Au2AgAl (110) in #123, 8.7 Å film
functional: AM05
remark: doubtful
density of states N(E) averaged over approximately EF ± 0.2 eV: 0.327 states/eV per atom

ReCr2O6 in P42/mnm
functional: HISS
total magnetic moment per atom: 0.8 Bohr magnetons per atom

Pd8Cu (110) in #139, 5.8 Å film
functional: PBEsol
density of states N(E) averaged over approximately EF ± 0.2 eV: 1.721 states/eV per atom

CoTi2Si2 in #127
functional: MVS
density of states N(E) averaged over approximately EF ± 0.2 eV: 0.452 states/eV per atom

dicobalt boride in #140, silver on the cobalt site (Ag_Co), 1 in 16
functional: r²SCAN
density of states N(E) averaged over approximately EF ± 0.4 eV: 0.679 states/eV per atom
spin polarization near the Fermi level: -62.72 %
total magnetic moment per cell: 19.76 Bohr magnetons
maximum atom-resolved spin moment: 1.536 Bohr magnetons

TiCoSn in P63/mmc, (11-20) surface, 8.8 Å film
functional: r2SCAN+rVV10
calculated band gap Eg: 0.0 eV

Nb2WSi2 in P4/mbm, (100) surface, 13.1 Å film
functional: LDA
density of states N(E) averaged over approximately EF ± 0.2 eV: 0.508 states/eV per atom

LaCu2GeSi in #107
functional: r²SCAN
density of states N(E) averaged over approximately EF ± 0.4 eV: 0.270 states/eV per atom